Calculated properties

PET-MAD-S 1.6 (machine-learned potential) predicts that a two-dimensional crystal of MoWO6 (ε_biax = -2% in plane) has a strain-induced change in total energy of 12.33 meV per atom and a mean normal membrane stress (tension positive) of -5.784 N/m.